Calculated properties

compound; space group; case; method; remark; result
ordered ferroelectric HfZrO4; -; Co interstitial migration, charge state 0, unpaired electrons: 1; r²SCAN; this method missed its lab check; ΔEm ([1 0 0] direction) 1.64 eV
SnPO3F; P21/c; F and O on each other's sites, charge: 0; r2SCAN+rVV10; -; swap energy ΔE_swap for two nearby atoms 0.75 eV
alpha-Zr(SO4)2; -; (100) face, O (out of 3 O) termination above O, O, a half layer of S, 2 O (out of 3 O) and S, from the bulk band edges; HSE; -; ionization potential 10.8 eV
trigonal InSiSe3; P-31m; -; r2SCAN+rVV10; -; V/N 25 Å³/atom
orthorhombic Cd4Te3Se; Pmm2; missing Cd atom, site 1a at 0 0 0; r2SCAN+rVV10 with HSE06 band edges; further charges may be stable; "number of unpaired electrons per defect of charge +2 0.00; number of unpaired electrons per defect of charge 0 0.00; number of unpaired electrons per defect of charge -1 1; number of unpaired electrons per defect of charge -2 0.00"
Ag2CdO4; I41/a; Co on Cd's site, in equilibrium with the phases into which the crystal would decompose; r2SCAN with HSE06 band edges; further charges may be stable; "defect formation energy of the +1 charge state for EF at the valence band edge 1.00 eV; defect formation energy of the 0 charge state for EF at the valence band edge 2.34 eV"
orthorhombic SnSe; Pnma; Se self-interstitial; r2SCAN+rVV10 with HSE06 band edges; further charges may be stable; "(0/-2) thermodynamic transition level above the valence band edge 0.84 eV; (0/-2) thermodynamic transition level below the conduction band edge 0.21 eV"
6H-ZnS; P63mc; S on Zn's site, site 2a at 0 0 0; r2SCAN with HSE06 band edges; -; "(+2/+1) thermodynamic transition level above the valence band edge 0.26 eV; (+2/+1) thermodynamic transition level below the conduction band edge 3.14 eV; (+1/0) thermodynamic transition level above the valence band edge 0.67 eV; (+1/0) thermodynamic transition level below the conduction band edge 2.72 eV; (0/-1) thermodynamic transition level above the valence band edge 1.96 eV; (0/-1) thermodynamic transition level below the conduction band edge 1.43 eV"
GaAl3N4; P-43m; N vacancy; r2SCAN with HSE06 band edges; -; full width at half maximum of the emission band at 300 K for electron capture at charge +2 0.61 eV
monoclinic C4H8N2O3; P21/c; neutral missing H atom, site 4e at 0.21 0.75 0.53, H-rich; r2SCAN+rVV10; -; "energy of formation with atoms fixed at their unrelaxed positions 2.25 eV; change in net magnetisation 1 μ_B"
orthorhombic Ca2VO4Cl; Pbcm; Ca-on-vanadium antisite; r2SCAN with HSE06 band edges; -; "number of unpaired electrons per defect of charge +3 0.00; number of unpaired electrons per defect of charge +2 1; number of unpaired electrons per defect of charge +1 0.00; number of unpaired electrons per defect of charge 0 1; number of unpaired electrons per defect of charge -2 1; number of unpaired electrons per defect of charge -3 0.00"
orthorhombic CaTa2O6; Pnma; (010) face, a half layer of CaO2 termination above O; r²SCAN; -; "surface relaxation Δz of the outer Ca atoms (relative to the slab center, outward positive) -0.13 Å; surface relaxation Δz of the outer O atoms (relative to the slab center, outward positive) 0.01 Å"
orthorhombic TlCuThSe3; Cmcm; Sm dopant on a Th site; r2SCAN+rVV10 with HSE06 band edges; 4f levels left out; "(0/-1) thermodynamic transition level above the valence band edge 0.03 eV; (0/-1) thermodynamic transition level below the conduction band edge 2.23 eV"
2H-CuScO2; P63/mmc; missing Sc atom; r2SCAN with HSE06 band edges; further charges may be stable; "(-2/-3) thermodynamic transition level above the valence band edge 1.03 eV; (-2/-3) thermodynamic transition level below the conduction band edge 2.63 eV"
orthorhombic InSiP3; Pnma; missing In atom; r2SCAN with HSE06 band edges; further charges may be stable; "(0/-1) thermodynamic transition level above the valence band edge 0.02 eV; (0/-1) thermodynamic transition level below the conduction band edge 0.49 eV; (-1/-2) thermodynamic transition level above the valence band edge 0.06 eV; (-1/-2) thermodynamic transition level below the conduction band edge 0.44 eV; (-2/-3) thermodynamic transition level above the valence band edge 0.14 eV; (-2/-3) thermodynamic transition level below the conduction band edge 0.36 eV"
orthorhombic K3LiSi4; Pnma; (010) face, a half layer of Li termination above K; r²SCAN; -; surface relaxation Δz of the outer Li atoms (relative to the slab center, outward positive) -0.21 Å
orthorhombic YVO4; Cmcm; Zr dopant on an Y site; r2SCAN with HSE06 band edges; further charges may be stable; "(+1/0) thermodynamic transition level above the valence band edge 3.73 eV; (+1/0) thermodynamic transition level below the conduction band edge 1.15 eV"
orthorhombic CaRuZn; Imma; (101) face, Ca termination above Ru; r²SCAN; -; electron work function 3.0 eV
tetragonal Ba2Ag2CoO2Se2; I4/mmm; (103) face, CoO termination above BaAg and, on the other side, BaAg termination above OSe2; r²SCAN; -; "surface energy averaged over both terminations 0.59 J/m²; position of filled surface states above the valence band edge 0.33 eV; average tensile surface stress (τ11 + τ22)/2 -0.2 N/m"
monoclinic Ag2InGaTe2Se2; C2; (20-1) face, AgGaSe2 termination above AgInTe2, from the bulk band edges; r2SCAN+rVV10; -; electron affinity 4.9 eV
rhombohedral K2SrNb6Cl18; R-3; (10-11) face, a half layer of Sr termination above Cl, from the bulk band edges; r²SCAN; -; electron affinity 4.0 eV
monoclinic MnV2O6; C2/c; (010) face, 2 O termination above MnV2, from the bulk band edges; HSE; -; ionization potential 7.9 eV
3R-MoS2; R3m; S self-interstitial, in the growth that favours it most; r2SCAN+rVV10 with HSE06 band edges; -; defect formation energy with EF halfway between the VBM and CBM 3.07 eV
beta-Si3N4; -; Al-H pair (Al_Si–H_i); PBE0; -; "Eb (Al_Si (q = -1) + H_i (q = +1) ⇌ (Al_Si-H_i) (q = 0), isolated defects minus complex) 0.94 eV; Eb (Al_Si (q = -1) + H_i (q = -1) ⇌ (Al_Si-H_i) (q = -2), isolated defects minus complex) -0.44 eV"